Computed values

According to PBEsol, delta-MoN (space group P63mc) (+6.75% shear strain between [0001] and [1-100]) (remark: doubtful: the cells may differ in a second way, such as a distortion that only some of them made, so their differences needn't come from the stated change) has an electronic density of states near the Fermi level (within about 0.4 eV) of 0.424 states/eV per atom, a ΔE vs. the undeformed cell of 42.10 meV/atom and a shear stress σs of 19.70 GPa.
According to r²SCAN+D3(BJ), InB7P8 (space group Pmm2) (under 6 GPa) has an electronic density of states near the Fermi level (within about 0.4 eV) of 0.084 states/eV per atom.
At the MS2 level, Pd4Se3S5 (space group R3) shows an electronic density of states near the Fermi level (within about 0.4 eV) of 0.584 states/eV per atom.
At the r²SCAN+rVV10 level, zirconium cobalt germanide (ZrCo6Ge6) (space group P6/mmm) (+3% (0001) biaxial strain) shows an electronic density of states near the Fermi level (within about 0.4 eV) of 0.594 states/eV per atom, a ΔE vs. the undeformed cell of 22.70 meV/atom and an average in-plane stress (tensile positive) of 9.008 GPa.
At the r2SCAN level, GeSi2C2Sn (space group P3m1) shows an electronic density of states near the Fermi level (within about 0.4 eV) of 0.095 states/eV per atom.
According to optB88-vdW, zirconium molybdenum nitride (ZrMoN2) (space group P-3m1) (P-3m1-ordered, unlike-pair fraction 25%) has an electronic density of states near the Fermi level (within about 0.4 eV) of 0.363 states/eV per atom.
According to LDA, the Pd-Ni compound Pd2Ni3 (space group Immm) (without spin polarization) (remark: doubtful) has an electronic density of states near the Fermi level (within about 0.4 eV) of 1.937 states/eV per atom.
At the LDA level, the Ag-Cu-Ni-Sn compound Ag3CuNi2Sn2 (space group Pm) (-2% (001) biaxial strain) shows an electronic density of states near the Fermi level (within about 0.4 eV) of 0.404 states/eV per atom.
At the GFN1-xTB (tight binding) level, niobium tungsten selenide (NbW3Se8) (space group P-6m2) shows an electronic density of states near the Fermi level (within about 0.4 eV) of 0.292 states/eV per atom, a Voigt–Reuss–Hill shear modulus of 29.09 GPa, a Hill-averaged Young's modulus of 74.03 GPa, an elastic stiffness c11 of 154.0 GPa, an elastic stiffness c12 of 28.31 GPa and an elastic stiffness c13 of 13.79 GPa.
According to PBE+rVV10L, Sb2BiClI2 (space group Pmc21) has an electronic density of states near the Fermi level (within about 0.4 eV) of 0.213 states/eV per atom.
According to r2SCAN, HfMo2N3 (space group C2/m) (+0.8% uniaxial strain along [010]) has an electronic density of states near the Fermi level (within about 0.4 eV) of 0.341 states/eV per atom, a ΔE vs. the undeformed cell of 0.975 meV/atom and a σ_uniaxial (tensile > 0) of 3.281 GPa.
At the PBEsol level, the Ir-Co-Cu-Al compound IrCo2Cu2Al10 (space group P4mm) (+1% (001) biaxial strain) shows an electronic density of states near the Fermi level (within about 0.4 eV) of 0.448 states/eV per atom and a ΔE vs. the undeformed cell of 1.747 meV/atom.